Computed values

Within RPBE, TaMoSeTe3 (#164) (remark: doubtful) is found to have an electronic density of states near the Fermi level (within about 0.4 eV) of 0.445 states/eV per atom.
Mn5Si3 (#193) (+1% uniaxial strain along [11-20]) was studied in GGA-PBEsol, where its electronic density of states near the Fermi level (within about 0.4 eV) equals 1.175 states/eV per atom, its E_strain equals 1.181 meV per atom and its applied uniaxial stress (σ > 0 for tension) equals 3.825 GPa.
Within GGA-PBE, VTaC2 (P-6) (-1.2% biaxial strain in the (11-20) plane) (remark: doubtful: the average over energy may be far from the value at the Fermi level itself, and can even change the other way) is found to have an electronic density of states near the Fermi level (within about 0.4 eV) of 0.547 states/eV per atom.
W2Mo2Se3Te5 (#6) (+2.25% shear strain between [100] and [010]) was studied in PBE+D3(BJ), where its electronic density of states near the Fermi level (within about 0.4 eV) equals 0.316 states/eV per atom, its E_strain equals 2.022 meV per atom and its shearing stress equals 1.253 GPa.